{"formula": "Ir₂FeNb", "sg": "P4/mmm, no. 123", "xc": "r2SCAN, from the Fermi surface", "mean plasma frequency [eV]": 4.81}
{"formula": "FeZrSi", "sg": "Pnma, no. 62", "xc": "PBE, from the Fermi surface", "mean plasma frequency [eV]": 2.12}
{"formula": "Ga₈Ni₃Mo₂", "sg": "I4̄3d, no. 220", "xc": "r2SCAN, from the Fermi surface", "mean plasma frequency [eV]": 0.91}
{"formula": "β-ZrSi", "sg": "Cmcm", "xc": "r2SCAN, from the Fermi surface", "mean plasma frequency [eV]": 3.64}
{"formula": "Pd4AuBi2", "sg": "C2/m", "xc": "r2SCAN+rVV10, from the Fermi surface", "mean plasma frequency [eV]": 4.38}
{"formula": "AgCa", "sg": "Cmcm, no. 63", "xc": "r2SCAN, from the Fermi surface", "mean plasma frequency [eV]": 5.03}
{"formula": "SnFe₆Ge", "sg": "P4/mmm, no. 123", "xc": "r2SCAN, from the Fermi surface", "mean plasma frequency [eV]": 5.23}
{"formula": "In₃Rb", "sg": "P4/nmm, no. 129", "xc": "r2SCAN+rVV10, from the Fermi surface", "mean plasma frequency [eV]": 3.76}
{"formula": "PaBaP₂", "sg": "R3̄m, no. 166", "xc": "PBEsol, from the Fermi surface", "mean plasma frequency [eV]": 2.51}
{"formula": "BiPd₅CsS₂", "sg": "P4/mmm, no. 123", "xc": "r2SCAN+rVV10, from the Fermi surface", "mean plasma frequency [eV]": 3.62}